[HSE06] CaH2 (calcium hydride) (space group Fm-3m, #225) (remark: or more): min[E_VB1(k) − E_VB2(k)] for the top two valence bands near the VBM (HSE06) = 3.00 eV